Calculated properties

[r²SCAN+rVV10] Br6Cs2Ge (space group #225): magnetic moment per atom = 0.00 μB per atom
[DFT (r2SCAN)] Co9Ni7H4 (space group Cmmm) (remark: the magnetic order is undecided): magnetic moment per atom = 0.97 μB per atom
[r²SCAN+rVV10] Be11C4N2 (space group #166): magnetic moment per atom = 0.00 μB per atom
[hybrid DFT (HSE06)] ITeTi (space group #12): magnetic moment per atom = 0.33 μB per atom
[r²SCAN+rVV10] VO(OH) (space group Pnma) (remark: the magnetic order is undecided): magnetic moment per atom = 0.50 μB per atom
[r²SCAN+U] K2MnF6 (space group P63mc) (remark: the magnetic order is undecided): magnetic moment per atom = 0.33 μB per atom
[DFT (r2SCAN)] CrLa2O6Sc (space group #15): magnetic moment per atom = 0.00 μB per atom
[DFT (r2SCAN)] La2PtSi2 (space group #8): magnetic moment per atom = 0.00 μB per atom
[r²SCAN+rVV10] BrCsF5Ru (space group #11): magnetic moment per atom = 0.00 μB per atom
[HSE06+D3] bismuth trisulfide (Bi2S3) (space group #62): magnetic moment per atom = 0.00 μB per atom
[r²SCAN+rVV10] rubidium tetrachloroferrate(III) (RbFeCl4) (space group #88): magnetic moment per atom = 0.00 μB per atom
[r²SCAN+U] GeLa2MnO6 (space group #225): magnetic moment per atom = 0.00 μB per atom
[DFT (r2SCAN)] MgZnS2 (space group I-42d): magnetic moment per atom = 0.00 μB per atom
[DFT (r2SCAN)] InNi4Zr (space group #216): magnetic moment per atom = 0.04 μB per atom
[DFT (r2SCAN)] Na2O6TeTi (space group #14): magnetic moment per atom = 0.00 μB per atom
[DFT (r2SCAN)] CaIr3Si2 (space group #74): magnetic moment per atom = 0.00 μB per atom